Computed values

film of Ta3La on HfSiO4 by r²SCAN with HSE06 band edges (remark: a learned potential made the glass; doubtful) => hole barrier 5.059 eV
film of TiW (111) [bcc (111)] on Cu2WS4 (001) by r²SCAN+rVV10 (remark: this method failed a lab check: work of separation) => work of separation 3.02 J/m²
P63/mmc CuAlO2(10-10) on Amm2 BaTiO3(100) by r²SCAN+rVV10 => work of separation 1.00 J/m², shortest distance across 1.89 Å, interface dipole 0.50 eV
film of NiSi (111) on CsAuCl3 (112) by r²SCAN+rVV10 => shortest distance across 2.13 Å, interface dipole -1.14 eV
4H-SiC with a Hf2La2O7 overlayer by r²SCAN with hybrid band edges (remark: a learned potential made the glass; this method failed a lab check: barrier for electrons) => electron barrier 0.593 eV
V3Rh on Ge(111) by r2SCAN => interface energy 0.53 J/m²
amorphous Ge0.9Al0.1O1.95 on GaN by r2SCAN (remark: a learned potential made the glass) => insulator density 3.483 g/cm³, insulator's optical permittivity 2.551
film of TiGe2 (111) on As2Te3 (001) by r²SCAN+rVV10 => shortest distance across 2.47 Å, interface dipole -0.02 eV